formula; system; method; remark; desorption energy of the etch product [eV]
SnF4(001) slab; reaction Sn(acnac)3* + F* → Sn vacancy + SnF(acnac)3(g) (acnac = 4-iminopent-2-en-2-olate) at a top Sn atom (originally bonded to 6 F), in-plane supercell area: 1.65 nm2; r2SCAN+rVV10; "not checked against measurements; a state may be metastable"; 5.14
amorphous form of ZrF4; reaction Zr(NH3)* + 4 F* → Zr vacancy + ZrF4(NH3)(g) at a top Zr atom (originally bonded to 6 F), in-plane supercell area: 1.39 nm2; RPBE//r2SCAN+rVV10; "not checked against measurements; one site of one small amorphous model"; 1.46
fluorinated anatase TiO2(101) at 10.3 F/nm²; reaction Ti(Me2amd)2* + 2 F* → Ti vacancy + TiF2(Me2amd)2(g) (Me2amd = N,N'-dimethylacetamidinate) at a top Ti atom (originally bonded to 4 O and 2 F), in-plane supercell area: 1.16 nm2; RPBE//r2SCAN+rVV10; "not checked against measurements; a state may be metastable"; -0.15
InF3(01-12); reaction In(dmae)3* → In vacancy + In(dmae)3(g) (dmae = 2-dimethylaminoethoxide) at a top In atom (originally bonded to 6 F), 1.17 nm² cell; ωB97M-V//r2SCAN+rVV10; "not checked against measurements; crowded by its periodic images"; 5.07
fivefold site of GaF3(01-12); reaction Ga(CF3COO)* + 2 F* → Ga vacancy + GaF2(CF3COO)(g) at a top Ga atom (originally bonded to 5 F), in-plane supercell area: 2.01 nm2; HSE06-D3(BJ)//r2SCAN+rVV10; not checked against measurements; 4.90
alpha-PdCl2(110); reaction Pd(OH)* + Cl* → Pd vacancy + PdCl(OH)(g) at a top Pd atom (originally bonded to 4 Cl), in-plane supercell area: 1.55 nm2; rev-vdW-DF2//r2SCAN+rVV10; "not checked against measurements; another spin state is close in energy"; 4.62
CuCl(110); reaction Cu(CF3COO)* → Cu vacancy + Cu(CF3COO)(g) at a top Cu atom (originally bonded to 3 Cl), 1.60 nm² cell; HSE06-D3(BJ)//r2SCAN+rVV10; "not checked against measurements; the whole slab distorted, so it may not be the real surface"; 2.53
MnCl2(10-14); reaction Mn(NMe3)2* + 2 Cl* → Mn vacancy + MnCl2(NMe3)2(g) at a top Mn atom (originally bonded to 5 Cl), 1.58 nm² cell; HSE06-D3(BJ)//r2SCAN+rVV10; "not checked against measurements; a state may be metastable"; 2.21